NbIrS<sub>4</sub> (Pmn2<sub>1</sub>, orthorhombic) was studied in r²SCAN+rVV10, where its 5d orbital population per Ir atom (occupied states) equals 7.4, its normalized first moment of the occupied Ir 5d projected density of states about the VBM equals -3.49 eV, its 4d orbital population per Nb atom (occupied states) equals 3.9, its 3p orbital population per S atom (occupied states) equals 4.4 and its normalized first moment of the occupied S 3p projected density of states about the VBM equals -3.35 eV.

Within r²SCAN, HfNbSn<sub>4</sub> (I4/mcm, tetragonal) is found to have a 5p orbital population per Sn atom (occupied states) of 2.6 and a barycentre of the filled part of the Sn 5p band referenced to the Fermi energy of -2.66 eV.